Q: What does r2SCAN meta-GGA give for an O atom (bonded to 3 Ga; 2.97 Å from the defect) at an O vacancy holding one H (charge +1; as H on metal; the missing O was bonded to 1 In and 2 Ga; nearest metals Ga at 1.5 Å, Ga at 2.0 Å, In at 2.5 Å, In at 3.2 Å and Ga at 3.6 Å) in melt-quenched amorphous InGaZnO4 (quench rate 3 K/ps) (remark: not checked against measurements; a learned potential made the glass; includes a lasting rearrangement of the glass; without the cell's charged background, about 0.2 eV higher per unit of positive charge; with the core hole its sign may differ)?
A: The initial-state contribution to the O 1s binding energy shift from the average over O atoms in the defect-free film is 0.74 eV and the initial-state chemical shift of the O 1s XPS binding energy from the same atom's defect-free value is -0.08 eV.

Q: What does transition-state theory on ωB97M-V//r2SCAN+rVV10 give for the reaction O-H* + Ru(EtCp)2 → O-Ru(EtCp)* + EtCpH (Ru(EtCp)2 = bis(ethylcyclopentadienyl)ruthenium) at a full inhibitor layer of benzotriazole (bound by benzotriazole + OH* → C6H4N3* + H2O; 2.1 per nm²) on OH-terminated amorphous SiO2 (4.1 OH nm⁻²) (1.45 nm² cell, gas at 10 Pa) (remark: not checked against measurements; an unconfirmed saddle; one patch of a glass that a learned potential made; the separated products may be too high; the slab has a lower form; with estimated vibrations)?
A: The log10(r_net / s⁻¹) per site at 150 °C, competing reactions neglected is -23.0, the log10(r_net / s⁻¹) per site at 250 °C, competing reactions neglected is -19.2 and the log10(r_net / s⁻¹) per site at 350 °C, competing reactions neglected is -16.6.